DFT results

| crystal | space group | method | film k at 365 nm | real part of the film's complex refractive index at 365 nm |
|---|---|---|---|---|
| ordered Zr₀.₅Ti₀.₅RuTe | P4̄m2 | r²SCAN with the gap of HSE06, with independent particles | 2.87 | 4.36 |
| AlGeY | P6₃/mmc | r²SCAN, with independent particles | 2.52 | 2.68 |
| MnCoSi4 | C2/m | r²SCAN with the gap of HSE06, with independent particles | 2.24 | 3.79 |
| Te₄Zr₅ | I4/m | r²SCAN, with independent particles | 1.73 | 2.50 |
| Ag₂HgO₄Si | Fmm2 | r²SCAN with the gap of HSE06, with independent particles | 0.26 | 2.13 |
| InScSe₂ | R3̄m | r²SCAN+rVV10 with the gap of HSE06, with independent particles | 1.63 | 4.26 |
| Al₄Ga₄OsRu₃ | P3₂12 | r²SCAN with the gap of HSE06, with independent particles | 2.82 | 4.19 |
| BiCaMg₄Sb₃Sr | P3m1 | r²SCAN with the gap of HSE06, with independent particles | 2.47 | 4.01 |
| AlGeMo | P3₁12 | r²SCAN, with independent particles | 2.35 | 3.87 |
| HfPtSn | F-43m | r²SCAN with the gap of HSE06, with independent particles | 3.13 | 4.49 |
| indium(I) iodide (InI) | Fm3̄m | r²SCAN with the gap of HSE06, with independent particles | 1.21 | 3.55 |
| As₄Ge₄HfTa₃ | P4mm | r²SCAN, with independent particles | 2.77 | 3.86 |